{"compound": "Ba2BiO4(112) slab", "space_group": "I4/mmm", "method": "r2SCAN", "surface energy σ [J/m2]": 0.53}
{"compound": "Y6Al2C(331) slab", "space_group": "Fm-3m", "method": "r2SCAN", "surface energy σ [J/m2]": 1.25}
{"compound": "Rb2LiAlF6(111) slab", "space_group": "Fm-3m", "method": "r2SCAN", "remark": "may be polar", "surface energy σ [J/m2]": 0.83}
{"compound": "Ca4GeSi(010) slab", "space_group": "Cmmm", "method": "r2SCAN", "surface energy σ [J/m2]": 0.57}
{"compound": "DyScSe3(111) slab", "space_group": "Pnma", "method": "r2SCAN+rVV10", "surface energy σ [J/m2]": 0.89}
{"compound": "Ni3W4S8Br6", "space_group": "P312", "system": "(10-12) surface", "method": "r2SCAN+rVV10", "remark": "may be polar", "surface energy σ [J/m2]": 1.00}
{"compound": "Ni6Si2B(10-10) slab", "space_group": "P-62m", "system": "no spin", "method": "r2SCAN", "surface energy σ [J/m2]": 2.34}
{"compound": "ErWB4(110) slab", "space_group": "Pbam", "method": "r2SCAN", "surface energy σ [J/m2]": 2.81}
{"compound": "Sr2Si5N8", "space_group": "Cc", "system": "(11-1) surface", "method": "r2SCAN", "remark": "may be polar", "surface energy σ [J/m2]": 1.98}
{"compound": "CdZnSbAs(001) slab", "space_group": "P21/c", "method": "r2SCAN", "surface energy σ [J/m2]": 0.40}
{"compound": "Zr5RuSb3(10-10) slab", "space_group": "P63/mcm", "method": "r2SCAN", "surface energy σ [J/m2]": 0.91}
{"compound": "Tl4PdI6(101) slab", "space_group": "P4/mnc", "method": "r2SCAN+rVV10", "remark": "perhaps lowered by a distortion", "surface energy σ [J/m2]": 0.34}
{"compound": "B2 FeCo(100) slab", "space_group": "Pm-3m", "method": "r2SCAN", "surface energy σ [J/m2]": 2.97}
{"compound": "Cu2CdSiTeSe3(111) slab", "space_group": "Cm", "method": "r2SCAN", "surface energy σ [J/m2]": 0.39}
{"compound": "ZnTa2O6(110) slab", "space_group": "P42/mnm", "method": "r2SCAN", "surface energy σ [J/m2]": 0.94}
{"compound": "Cs2SiTe3", "space_group": "C2/m", "system": "(010) surface", "method": "r2SCAN+rVV10", "surface energy σ [J/m2]": 0.20}